Calculated properties

monoclinic Cl1 Cs1 O5 Se1 U1 [P21/c], (010) surface, terminated by a half layer of Cs, with O, Cl, 2 O, USe, O, O, O, O, USe, 2 O, Cl, O, 2 Cs and O beneath | DFT (r2SCAN) | filled surface states above valence top 0.15 eV | tensile surface stress averaged over directions 0.6 N/m
tetragonal dimolybdenum nitride, dilute hafnium replacing molybdenum | DFT (r2SCAN) (remark: with a chemical potential of 0.0 eV for the replaced atom) | heat of solution from its element -1.91 eV
fergusonite lutetium orthoniobate, nitrogen replacing oxygen, site 8f at 0.25 0.03 0.79 | r2SCAN with HSE06 band edges | transition level above valence band (+3/+2) 1.16 eV | transition level below conduction band (+3/+2) 4.07 eV
rhombohedral Rb3Sc2Cl9 (rubidium scandium chloride) [R-3c], (01-12) surface, terminated by a half layer of Cl, with Rb beneath, from the bulk band edges | hybrid DFT (HSE06) | electron affinity 2.91 eV
BaBi2O4 [C2/m], Bi on Ba's site | r2SCAN+rVV10 with HSE06 band edges (remark: further charges may be stable) | unpaired electrons (charge +3) 0.00 | unpaired electrons (charge +2) 1 | unpaired electrons (charge +1) 0.00
zinc-blende cadmium(II) telluride [F-43m], bromine replacing tellurium | hybrid DFT (HSE06) | net spin moment (charge +1) 0 μB
orthorhombic F2 O1 Pt1 [Pca21], sulfur replacing oxygen | r2SCAN+rVV10 with HSE06 band edges | transition level above valence band (+1/0) 0.18 eV | transition level below conduction band (+1/0) 2.24 eV
TiSe3 [P21/m] | r2SCAN+rVV10 | volume 21.8 Å³/atom
zinc-blende boron nitride, interstitial indium diffusion, 3+ charge state | hybrid DFT (HSE06) (remark: In r2SCAN a form with the displaced host atom further from the guest, or the host further rearranged, lies up to 0.3 eV below the lowest compact form; this method missed its lab check) | migration barrier (in all three dimensions) 4.92 eV
triclinic C18H12F4MnN2O6 [P-1], (10-1) surface, H-terminated, with CN (out of CNF), CH (out of CH2O2F), CH, C, C (out of CH) and 2 H beneath and, on the other side, terminated by H (out of CH), with HO2F (out of CH2O2F), F (out of CNF), C and 2 C beneath | r2SCAN+rVV10 | mean surface energy 0.25 J/m² | mean tensile surface stress averaged over directions 0.1 N/m
rhombohedral In6WO12 (indium tungsten oxide) [R-3], (11-20) surface, In-terminated, with O, O, In and O beneath, from the bulk band edges | DFT (r2SCAN) | ionization potential 6.14 eV
Mg9Si5 [P63/m], (11-23) surface, ending in Si over Mg2Si3, Si and Mg | DFT (r2SCAN) | work function 3.96 eV
orthorhombic BaLaAgSe3 (barium lanthanum silver selenide) [Cmcm], (001) surface, terminated by a half layer of BaAgSe, with Se beneath | r2SCAN+rVV10 | outer atoms move out from slab middle (Ba) -0.63 Å | outer atoms move out from slab middle (Se) 0.14 Å | outer atoms move out from slab middle (Ag) -0.21 Å
zinc-blende aluminium arsenide, interstitial molybdenum diffusion, neutral charge state | RPA+ on HSE06's orbitals (remark: At the highest saddle the closed shell isn't the lowest electronic state; If the spin changes on the way, to 4 unpaired electrons, the barrier in r2SCAN could be as low as 2.25 eV; If the spin changes on the way, to 4 unpaired electrons, the barrier in HSE06 could be as low as 2.22 eV; If the spin changes on the way, to 2 unpaired electrons, the barrier in r2SCAN in the smaller cell could be as low as 2.72 eV) | migration barrier (in all three dimensions) 3.18 eV
Y5ScMg4 [P4/mmm], (101) surface, ending in 0.5 Mg (out of YMg) over YMg0.5 (out of YMg), YMg and YSc | DFT (r2SCAN) | surface energy 1.06 J/m2
orthorhombic barium magnesium tetrafluoride [Cmc21], neutral fluorine vacancy, site 4a at 0 0.33 0.77, F-rich | DFT (r2SCAN) | formation energy 6.91 eV